DFT results

| crystal | space group | case | functional | remark | result |
|---|---|---|---|---|---|
| 4H-silicon carbide | - | As_{Si}-N_{C}, ground-state structure at each charge state q | DD-r2SCAN | the pair may not be bound; not checked against measurements | lowest principal value of the elastic dipole (positive if it expands the crystal) (charge +2, Fermi level at the valence band top) -6.5 eV; middle principal value of the elastic dipole (positive if it expands the crystal) (charge +2, Fermi level at the valence band top) 2.3 eV; highest principal value of the elastic dipole (positive if it expands the crystal) (charge +2, Fermi level at the valence band top) 2.8 eV |
| beta-Ga2O3 | C2/m | Mg on Ga's site next to S on O's site, in its lowest form at each charge | DD-r2SCAN | not checked against measurements | lowest principal value of the elastic dipole (positive if it expands the crystal) (charge +1, Fermi level at the valence band top) 6.5 eV; middle principal value of the elastic dipole (positive if it expands the crystal) (charge +1, Fermi level at the valence band top) 18.7 eV; highest principal value of the elastic dipole (positive if it expands the crystal) (charge +1, Fermi level at the valence band top) 22.8 eV |
| HfO2 | Pca21 | La on Hf's site next to La on Hf's site, in its lowest form at each charge | DFT-r2SCAN | the pair may not be bound; not checked against measurements | lowest principal value of the elastic dipole (positive if it expands the crystal) (charge -2, Fermi level at the valence band top) 34.1 eV; middle principal value of the elastic dipole (positive if it expands the crystal) (charge -2, Fermi level at the valence band top) 38.9 eV; highest principal value of the elastic dipole (positive if it expands the crystal) (charge -2, Fermi level at the valence band top) 53.1 eV |
| corundum (alumina) | - | Cl_{O}-Va_{Al}, ground-state structure at each charge state q | DD-r2SCAN | the supercell may bias an open shell's anisotropy; not checked against measurements | lowest principal value of the elastic dipole (positive if it expands the crystal) (charge -1, Fermi level at the valence band top) 11.4 eV; middle principal value of the elastic dipole (positive if it expands the crystal) (charge -1, Fermi level at the valence band top) 15.5 eV; highest principal value of the elastic dipole (positive if it expands the crystal) (charge -1, Fermi level at the valence band top) 24.2 eV |
| ZrSiO4 | I41/amd | P on Si's site next to a vacancy of Zr, in its lowest form at each charge | DD-r2SCAN | not checked against measurements | lowest principal value of the elastic dipole (positive if it expands the crystal) (charge -3, Fermi level at the valence band top) 9.1 eV; middle principal value of the elastic dipole (positive if it expands the crystal) (charge -3, Fermi level at the valence band top) 13.1 eV; highest principal value of the elastic dipole (positive if it expands the crystal) (charge -3, Fermi level at the valence band top) 14.3 eV |
| cubic yttrium oxide | - | F_{O}-Zr_{Y}, ground-state structure at each charge state q | DD-r2SCAN | the supercell may bias an open shell's anisotropy; not checked against measurements | lowest principal value of the elastic dipole (positive if it expands the crystal) (charge +1, Fermi level at the valence band top) -5.3 eV; middle principal value of the elastic dipole (positive if it expands the crystal) (charge +1, Fermi level at the valence band top) -1.9 eV; highest principal value of the elastic dipole (positive if it expands the crystal) (charge +1, Fermi level at the valence band top) -0.2 eV |
| diamond cubic Si | Fd-3m | Bi on Si's site next to Te on Si's site, in its lowest form at each charge | DFT-r2SCAN | - | lowest principal value of the elastic dipole (positive if it expands the crystal) (charge 0) 14.2 eV; middle principal value of the elastic dipole (positive if it expands the crystal) (charge 0) 14.2 eV; highest principal value of the elastic dipole (positive if it expands the crystal) (charge 0) 18.1 eV |
| cubic diamond (carbon) | - | Hf_{C}, ground-state structure at each charge state q | DFT-r2SCAN | - | lowest principal value of the elastic dipole (positive if it expands the crystal) (charge +1, Fermi level at the valence band top) 25.6 eV; middle principal value of the elastic dipole (positive if it expands the crystal) (charge +1, Fermi level at the valence band top) 47.4 eV; highest principal value of the elastic dipole (positive if it expands the crystal) (charge +1, Fermi level at the valence band top) 61.5 eV |
| indium phosphide | - | Cr_{In}, ground-state structure at each charge state q | DD-r2SCAN | - | lowest principal value of the elastic dipole (positive if it expands the crystal) (charge 0) -7.1 eV; middle principal value of the elastic dipole (positive if it expands the crystal) (charge 0) -6.6 eV; highest principal value of the elastic dipole (positive if it expands the crystal) (charge 0) -1.3 eV |
| gallium nitride | - | Be_{Ga}-Va_{Ga}, ground-state structure at each charge state q | DD-r2SCAN | not checked against measurements | lowest principal value of the elastic dipole (positive if it expands the crystal) (charge -2, Fermi level at the valence band top) -7.5 eV; middle principal value of the elastic dipole (positive if it expands the crystal) (charge -2, Fermi level at the valence band top) -4.3 eV; highest principal value of the elastic dipole (positive if it expands the crystal) (charge -2, Fermi level at the valence band top) -0.1 eV |
| aluminum nitride | - | Hf_{Al}-Si_{Al}, ground-state structure at each charge state q | DFT-r2SCAN | not checked against measurements | lowest principal value of the elastic dipole (positive if it expands the crystal) (charge 0) 7.4 eV; middle principal value of the elastic dipole (positive if it expands the crystal) (charge 0) 10.5 eV; highest principal value of the elastic dipole (positive if it expands the crystal) (charge 0) 13.3 eV |
| HZO | Pc | Sr_{Hf}-Va_{O}, alloy with ordered site occupancies, energetically preferred defect structure taken separately for each charge | DD-r2SCAN | the supercell may bias an open shell's anisotropy; not checked against measurements | lowest principal value of the elastic dipole (positive if it expands the crystal) (charge -1, Fermi level at the valence band top) 10.4 eV; middle principal value of the elastic dipole (positive if it expands the crystal) (charge -1, Fermi level at the valence band top) 14.3 eV; highest principal value of the elastic dipole (positive if it expands the crystal) (charge -1, Fermi level at the valence band top) 16.8 eV |
| Si2N2O | Cmc21 | interstitial Pt, in the lowest form on its migration path | DFT-HSE06 | a rival form or path lies close; not checked against measurements | lowest principal value of the elastic dipole (positive if it expands the crystal) (charge 0) 3.1 eV; middle principal value of the elastic dipole (positive if it expands the crystal) (charge 0) 4.6 eV; highest principal value of the elastic dipole (positive if it expands the crystal) (charge 0) 6.3 eV |
| zinc-blende GaP | F-43m | Si on Ga's site next to Te on P's site, in its lowest form at each charge | DD-r2SCAN | not checked against measurements | lowest principal value of the elastic dipole (positive if it expands the crystal) (charge 0) 5.7 eV; middle principal value of the elastic dipole (positive if it expands the crystal) (charge 0) 5.7 eV; highest principal value of the elastic dipole (positive if it expands the crystal) (charge 0) 10.2 eV |
| bixbyite indium oxide | - | W_{In}-O_{i}, ground-state structure at each charge state q | DFT-r2SCAN | not checked against measurements | lowest principal value of the elastic dipole (positive if it expands the crystal) (charge +1, Fermi level at the valence band top) -2.2 eV; middle principal value of the elastic dipole (positive if it expands the crystal) (charge +1, Fermi level at the valence band top) 3.0 eV; highest principal value of the elastic dipole (positive if it expands the crystal) (charge +1, Fermi level at the valence band top) 4.4 eV |
| cadmium telluride | - | Va_{Cd}-H_{i}, ground-state structure at each charge state q | DFT-HSE06 | not checked against measurements | lowest principal value of the elastic dipole (positive if it expands the crystal) (charge +1, Fermi level at the valence band top) 0.7 eV; middle principal value of the elastic dipole (positive if it expands the crystal) (charge +1, Fermi level at the valence band top) 2.8 eV; highest principal value of the elastic dipole (positive if it expands the crystal) (charge +1, Fermi level at the valence band top) 5.6 eV |